Calculated properties

Within r²SCAN+rVV10//rev-vdW-DF2, the elementary step HCN* → CH* + N* on the Si-terminated (011) surface of MnP-type RhSi (axes b < a < c) (remark: not checked against measurements) is found to have a reaction energy (each species adsorbed separately) of 1.37 eV. the reaction CCHC(C)O* + O* → CCC(C)O* + OH* on Mo(321) was studied in RPBE//rev-vdW-DF2 (remark: not checked against measurements), where its reaction energy (each species adsorbed separately) equals 0.70 eV. The reaction nPrCOOH → C4H7O2* + H* (by O-H scission; nPrCOOH = butanoic acid) on bare Cu(111) (0.88 nm² cell) was studied in r²SCAN+rVV10 (remark: not checked against measurements), where its reaction energy (from the separated reactants to the adsorbed products, with the surface annealed) equals -1.30 eV. The etch step *WOF3 + *F → WOF4(g) (the W is an adatom, and takes F from the terrace) on W(110) whose terrace holds 0.9 F atoms per nm² (1.13 nm² supercell) was studied in r²SCAN+rVV10 (remark: not checked against measurements), where its reaction energy (to the separated products) equals 4.06 eV, its reaction energy (to the adsorbed products, before desorption) equals 0.72 eV and its desorption energy of the gaseous product equals 3.34 eV.